Simulation summary

Crystal & Symmetry & Case & Method & Remark & Result \\
\hline
adsorbed CO$_2$ on hydroxylated bixbyite-type In$_2$O$_3$(111), 3.4 bridging OH/nm² & - & intact molecule, surface coverage 0.56 nm^-2 & HSE06-D3//r2SCAN+rVV10 & not checked against measurements; a bond of the surface opens & adsorption energy (negative if bound) -1.02 eV \\
antipolar orthorhombic (Pbca) Hf0.5Zr0.5O2 with Al on 3.12% of the cation sites, Sc on 3.12% of the cation sites and compensating vacancies on 1.56% of the O sites & - & stress-free, one quasi-random Hf15Zr15AlScO63 cell & r2SCAN+rVV10 & - & volume per cation site 33.09 Å³ \\
4H-silicon carbide & - & fluorine-for-carbon substitution paired with a vanadium-for-silicon substitution, 4H polytype, charge 0, spin 1, on the hexagonal site of Si and the quasi-cubic site of C, about Cs symmetry, nucleus: F with 1 Si at 1.65 Å and 1 V at 1.95 Å, part of the defect, 1.95 Å from the atom with the most spin & DD-PBE0 on HSE06 geometries & - & net spin on the atom (in its Voronoi cell) 0.049 electrons \\
rutile TiO2 & P42/mnm & Fe on Ti's site, net spin 4 μB at charge +2 and 3 μB at charge +1 & DD-r2SCAN + one-dimensional multiphonon theory with HSE06 coupling & one charge is never the lowest (negative U); the spin is unsure; depends on the cell's size; the host also self-traps holes; from an extrapolated curve; near or past the s-wave limit, so it only shows fast capture; such values missed their lab check badly, and real capture can be far faster & direct multiphonon capture cross-section at 300 K (hole capture at charge +1) 3.9e-14 cm² \\
wurtzite aluminum nitride & P6$_3$mc & magnesium-for-aluminum substitution paired with a silicon-for-aluminum substitution, charge +1, spin 1/2, about C1 symmetry, nucleus: Al with 4 N at 1.86 to 1.91 Å, 1.9 Å from the atom with the most spin & PBEsol on HSE06 geometries & - & net spin on the atom (in its Voronoi cell) 0.001 electrons \\
a-In–Ga–Zn–O with cation ratio In:Ga:Zn = 1:3:6 & - & O atom (bonded to 1 Ga and 2 Zn; 2.95 Å from the defect) at interstitial H (charge -1; as H on metal; nearest metals Ga at 1.6 Å, Ga at 2.0 Å, Ga at 2.9 Å, In at 3.0 Å and Zn at 3.3 Å) & DFT (r2SCAN) & not checked against measurements; a learned potential made the glass; usually not the lowest form at this charge; without the cell's charged background, about 0.2 eV higher per unit of positive charge; with the core hole its sign may differ & initial-state O 1s binding-energy shift (relative to its element's mean in the defect-free film) -0.55 eV; initial-state O 1s binding-energy shift (relative to the same atom without the defect) -0.30 eV \\
hydroxylated m-HfO$_2$($\bar{1}$11) with terminal and bridging OH coverages of 2.3 and 2.3 nm⁻² & - & F atom (bonded to S; 2.6 Å above the adsorbate-free surface's top heavy atom) of intact adsorbed SF4, adsorption density 0.76 nm⁻² & r2SCAN ΔSCF on r2SCAN+rVV10 geometries & not checked against measurements; partly dissociated, with a bond stretched by over 18%; at best metastable, as a reacted form is lower & core-level F 1s binding-energy shift (relative to F bonded to S in gaseous SF4, 1.56 Å from its heavy neighbour) -2.65 eV; initial-state part of the F 1s shift (relative to F bonded to S in gaseous SF4, 1.56 Å from its heavy neighbour) -0.98 eV; final-state (screening) part of the F 1s shift (relative to F bonded to S in gaseous SF4, 1.56 Å from its heavy neighbour) -1.67 eV \\
free pair of neutral lanthanum and rhenium atoms & - & μ < 0 if Re is δ−, lowest-energy electronic solution found & scalar-relativistic r2SCAN & - & dipole moment (1.5 Å apart) -1.55 D; dipole moment (1.6 Å apart) -1.82 D; dipole moment (1.8 Å apart) -5.57 D; dipole moment (2 Å apart) -5.75 D; dipole moment (2.2 Å apart) -5.21 D \\